Calculated properties

| compound | system | functional | remark | quadrupole coupling C_Q of ⁷¹Ga [MHz] | field-gradient asymmetry η |
|---|---|---|---|---|---|
| non-crystalline Ga-Zn oxide of metal composition Ga:Zn = 1:1 | Ga atom (bonded to 5 O; to 4 O without the defect; 3.82 Å from the defect) at interstitial H (charge -1; as a hydroxyl; nearest metals Zn at 2.6 Å, Ga at 2.6 Å, Zn at 2.7 Å, Zn at 2.8 Å and Ga at 2.9 Å) | DFT-r2SCAN | such values missed their lab check; a learned potential made the glass; metals trap two of the electrons | 16.4 | 0.67 |
| non-crystalline Ga-Zn oxide of metal composition Ga:Zn = 2:1 | Ga atom (bonded to 4 O; 3.64 Å from the defect) at an O vacancy with one H 2.8 Å away (charge -1; as H on metal; the missing O was bonded to 2 Ga and 1 Zn; the metals nearest to the vacant site are Ga at 1.5 Å, Ga at 1.5 Å, Zn at 2.6 Å, Ga at 3.5 Å and Zn at 3.5 Å) | DFT-r2SCAN | such values missed their lab check; a learned potential made the glass; metals trap two of the electrons | 12.7 | 0.74 |